Simulation summary

HfZr2Zn (space group P4/mmm, tetragonal) by DFT (r2SCAN) → states at the Fermi level per eV per atom of its element (Hf 5d) 0.68, states at the Fermi level per eV per atom of its element (Zr 4d) 1.27, states at the Fermi level per eV per atom of its element (Zn 3d) 0.014
La2ZnAl (space group Pmm2) by DFT (r2SCAN) → resistivity times mean free path along worst axis 33.1 ×10⁻¹⁶ Ω m²
ZnAlPSe (space group R3m, rhombohedral) by DFT (r2SCAN) → bulk over shear modulus 1.89, longitudinal sound speed 5.81 km/s, transverse sound speed 3.24 km/s, mean sound speed 3.60 km/s, Debye temperature 386 K, minimum lattice thermal conductivity 0.88 W/(m K)
CaBiInCl6 (space group P-31c) by hybrid DFT (HSE06) → computed least direct gap 3.73 eV, computed band gap with spin-orbit coupling 2.56 eV, computed least direct gap with spin-orbit coupling 2.56 eV
TmMgInBr6 (space group P-31c, trigonal) by r2SCAN+rVV10 → volume 32.9 Å³/atom
SmNiSi3 (space group Cmmm, orthorhombic) by DFT (r2SCAN) → plasma frequency 3.99 eV, rms Fermi velocity 6.41 ×10⁵ m/s, resistivity times mean free path 21.1 ×10⁻¹⁶ Ω m², lowest plasma frequency 2.56 eV, highest plasma frequency 4.68 eV, resistivity times mean free path along best axis 15.8 ×10⁻¹⁶ Ω m²
Ba2Rh3Bi5 (space group Ibam) by r2SCAN+rVV10 → states at the Fermi level 0.42 per eV per atom
RbNa2AcBr6 (space group R3, rhombohedral) by r2SCAN+rVV10 → electron mass (in the ab plane) 0.38 m_e, electron mass (along c) 0.39 m_e
Mg3RhGa4 (space group C2/m, monoclinic) by DFT (r2SCAN) → resistivity times mean free path along worst axis 23.9 ×10⁻¹⁶ Ω m²
KCaNb2O6F (space group Imma) by DFT (r2SCAN) → electron effective mass 0.86 m_e
FrPbI2Br (space group P4/mmm) by r2SCAN+rVV10 → electron effective mass 0.20 m_e
NaScSeS (space group R3m, rhombohedral) by DFT (r2SCAN) → formation energy -1.92 eV/atom
BaIrSn2 (space group Cmcm, orthorhombic) by DFT (r2SCAN) → absorption of a small sphere in water (400 to 700 nm) 18 μm²/μm³, absorption of a small sphere in water (700 to 1350 nm) 9.2 μm²/μm³
YRhAl (space group Pnma, orthorhombic) by DFT (r2SCAN) → mean Bader basin volume (Y) 15.2 Å³, mean Bader basin volume (Rh) 30.7 Å³, mean Bader basin volume (Al) 11.3 Å³
Pd8InP2 (space group C2/m, monoclinic) by DFT (r2SCAN) → width of hyperbolic range 0.00 eV, mean interband ε2 from 800 to 2500 nm 39
MgCdTe2 (space group P3m1, trigonal) by r2SCAN+rVV10 shifted to the HSE06 gap → computed onset above band gap 0.04 eV, onset of direct absorption at 10 per μm 3.28 eV, direct absorption at 589 nm 0.00 per μm, efficiency of an ideal solar cell 0.5 μm thick by direct absorption 16.5 %
Ac2H2TeSe (space group P-3m1, trigonal) by DFT (r2SCAN) → energy above hull 3 meV/atom, cohesive energy 4.38 eV/atom, density 7.69 g/cm³, formation energy with spin-orbit coupling -1.618 eV/atom
PrGdCu2O2Se2 (space group P4mm, tetragonal) by DFT (r2SCAN) → nearest neighbours (Gd–O) 2.27 Å, nearest neighbours (Pr–O) 2.36 Å, nearest neighbours (Cu–Se) 2.49 Å
Mn2Pt3Cu3 (space group Pmmm, orthorhombic) by DFT (r2SCAN) → volume 13.7 Å³/atom
RhAuZn2 (space group P4/mmm, tetragonal) by DFT (r2SCAN) → mean Bader charge (Rh) -0.50 e, mean Bader charge (Au) -0.59 e, mean Bader charge (Zn) 0.54 e
FeInAlF6 (space group C2, monoclinic) by r2SCAN+U → magnetic moment 0.44 μB/atom
La4Y3Mg (space group P4/mmm, tetragonal) by DFT (r2SCAN) → resistivity times mean free path along worst axis 97.1 ×10⁻¹⁶ Ω m², spin polarisation of current 11 %
Hf3TiN2 (space group Amm2, orthorhombic) by DFT (r2SCAN) → mean Bader charge (Hf) 0.96 e, mean Bader charge (Ti) 1.18 e, mean Bader charge (N) -2.02 e
KCrSn2Cl8 (space group P-1) by r2SCAN+U+rVV10 → electron mass (along [10−1]) 1.7 m_e, electron mass (at 4° from the normal to the ac plane) 20 m_e, electron mass (at 15° from [101]) 37 m_e
NpIr2B2C (space group I4/mmm, tetragonal) by DFT (r2SCAN) → nearest neighbours (B–C) 1.52 Å, nearest neighbours (Ir–B) 2.20 Å, nearest neighbours (Np–C) 2.70 Å
YAgO (space group Cmce, orthorhombic) by DFT (r2SCAN) → bulk modulus 79 GPa
MgMn3Fe3P4 (space group P-6m2, hexagonal) by DFT (r2SCAN) → mean Bader basin volume (Mg) 5.2 Å³, mean Bader basin volume (Mn) 9.8 Å³, mean Bader basin volume (Fe) 11.3 Å³, mean Bader basin volume (P) 16.5 Å³
CsCdVBr6 (space group C2) by r2SCAN+U+rVV10 → field gradient Vzz (Cs) -6.01 ×10²¹ V/m², field gradient's asymmetry (Cs) 0.02, quadrupole coupling size (Cs) 0.499 MHz, highest NQR line (Cs) 0.107 MHz, field gradient Vzz (Cd) 1.32 ×10²¹ V/m², field gradient's asymmetry (Cd) 0.82
4Hc-tantalum diselenide by r2SCAN+rVV10 → states at the Fermi level per eV per atom of its element (Ta 5d) 0.98, states at the Fermi level per eV per atom of its element (Se 4p) 0.14
CmNiPb (space group Pnma, orthorhombic) by DFT (r2SCAN) → formation energy -0.38 eV/atom
Sr4GeN4 (space group C2/c, monoclinic) by DFT (r2SCAN) → nearest neighbours (Ge–N) 1.91 Å, nearest neighbours (Sr–N) 2.46 Å
MgZn10In (space group Pmmm, orthorhombic) by DFT (r2SCAN) → quadrupole coupling size (In) 88.4 MHz, highest NQR line (In) 14.7 MHz